Simulation summary

Sn2NiF6 (P-3) | hybrid DFT (HSE06) | formation energy -2.2 eV/atom
TaV3Fe4P4 (Pm) | DFT (PBEsol) | formation energy -0.9 eV/atom
La2Rh4AgSb3 (P-4m2), neutral V_La center, 30-atom cell, from the pure elements | DFT (PBEsol) | E_f 4.4 eV
Si8C7Ge (F-43m), B_C center (site 2 of 2), 1 in 28 | DFT (PBEsol) | substitutional energy 0.7 eV
FeCo5 (10-10) (P-3m1), 13.6 Å film | DFT (r2SCAN) (remark: doubtful: it includes the strain energy of another functional's geometry) | specific surface energy 3.7 J/m2
CdZn4Te5 (100) (I-4), 14.6 Å film | WC | ionization potential 5.1 eV
TiSi2C3 (Cm), neutral C vacancy (site 2 of 6), 48-atom cell | BEEF-vdW | total spin magnetic moment of the cell 2 Bohr magnetons | maximum spin magnetic moment on a single atom 0.500 Bohr magnetons
Zn3AsCl3 (Pm) | GW (G₀W₀@HSE06) | theoretical largest gap near EF 2.897 eV | theoretical HOMO-LUMO gap 2.897 eV